Within HSE06, ordered Mg0.5Cd0.25Hg0.25Te0.25Se0.75 (space group P1) (remark: doubtful: it includes the strain energy of another functional's geometry) is found to have a mixing energy relative to Mg2CdHgTe4 and Mg2CdHgSe4 in the I-4 structure of 8.163 meV per atom.